| crystal | space group | system | theory | remark | result |
|---|---|---|---|---|---|
| Ga4TeSeS2 | Pm | sheet, 3 layers | HSE06+D3 | doubtful | electron affinity 3.5 eV |
| A15 Mo₃Si | Pm-3n | In-for-Si substitution, 25% In substitution | r2SCAN | - | lattice constant a 4.938 Å; mean distance from the doped site to its 12 nearest neighbours 2.822 Å; change in volume per atom 3.308 % |
| FeTi2Si2 | C2/m | Ga substituting for Si (next to 3 Fe, 1 Si and 5 Ti), 1 in 12 | HISS | doubtful: the average over energy may be far from the value at the Fermi level itself, and can even change the other way | density of states within about 0.4 eV of the Fermi level 0.278 states/eV per atom |
| Mo₃VGe₅Si₃ | Pm | neutral Si vacancy (next to 3 Ge, 4 Mo, 2 Si and 1 V), 24-atom simulation cell | HSE12s | - | density of states within about 0.4 eV of the Fermi level 0.326 states/eV per atom |
| InTe | Fm-3m | - | HSE06 | - | density of states within about 0.4 eV of the Fermi level 0.384 states/eV per atom |
| V₂TaTiGe₂ | P4mm | Zr-for-Ta substitution, site fraction 1/4 | PBEsol | - | substitution energy -0.8 eV |
| Ga₃Fe | P4₂/mnm | In-for-Ga substitution (3-fold site), site fraction 1/24 | r²SCAN+rVV10 | - | substitution energy 0.5 eV |
| MoTa₃(100) surface | C2/m | film 13.8 angstroms in thickness | r²SCAN+SOC | - | work function 4.8 eV |
| LaPt2AlSi | P4/nmm | neutral Pt vacancy (4-fold site), 40-atom cell | r2SCAN | - | density of states within about 0.4 eV of the Fermi level 0.612 states/eV per atom |
| VHfSi₂O₇ | C2 | neutral O vacancy (site 2 of 4), 33-atom simulation cell | PBEsol | - | calculated widest gap near the Fermi level 0.548 eV; calculated gap between filled and empty levels 0.548 eV |
| In₂Au₄Sb | P2₁/m | neutral In antisite on the Sb site, 28-atom supercell, referenced to the pure elements | r2SCAN | - | formation energy -0.4 eV |
| RhZrMg₂ | F-43m | - | vdW-DF2 | - | density of states within about 0.4 eV of the Fermi level 0.866 states/eV per atom |
| Rb2AlInBi2H2 | Pm | - | HSE06 | - | energy of mixing from RbInBiH and RbAlBiH in the P3m1 structure 1.601 meV/atom |
| HoH₃O₃(0001) surface | P6₃/m | film 3.5 angstroms in thickness | HSE03 | - | electron affinity 1.2 eV |
| LuPd3Au | Cm | - | HSE06 | - | density of states within about 0.4 eV of the Fermi level 0.379 states/eV per atom |
| LuH2O2Cl | Pnma | N substituting for O (site 2 of 2), 6.25% N | r²SCAN+D3(BJ) | - | net spin moment of the cell 1 μB |
| HgAgSI | P2₁2₁2₁ | Te-for-I substitution, site fraction 1/8 | r2SCAN | - | lattice constant a 7.184 Å; lattice constant b 7.639 Å; lattice constant c 8.649 Å; mean distance from the doped site to its 2 nearest neighbours 2.727 Å; change in volume per atom -1.302 % |
| Mg4CuO5 | I4/mmm | Li substituting for Cu, 1 in 5 | HSE06 | - | net spin moment of the cell 5 μB; largest spin moment on one atom 0.826 μB |
| CaPtSn | P31m | neutral C interstitial, 27-atom cell, from the pure elements | r2SCAN | - | formation energy 2.4 eV |
| CdCN₂(110) surface | I-42d | film 10.3 angstroms in thickness | LDA | - | ionization energy 6.3 eV |
| Sc₄C₂SbTe(11-20) surface | P-6m2 | film 3.4 angstroms in thickness | TM | doubtful: it includes the strain energy of another functional's geometry | surface energy 1.1 J/m² |
| InPd₃ | Pm-3m | Lu-for-In substitution, site fraction 1/8 | optPBE-vdW | - | density of states within about 0.4 eV of the Fermi level 0.761 states/eV per atom |
| Mn₅Cr | Amm2 | - | MACE-MPA-0 (machine-learned potential) | - | volume 11 Å³ per atom |
| TlNa₄I₅ | Immm | - | PET-MAD-S 1.6+D3(BJ) (machine-learned potential) | - | lowest optical phonon at the zone centre (negative if imaginary) 22.54 cm⁻¹ |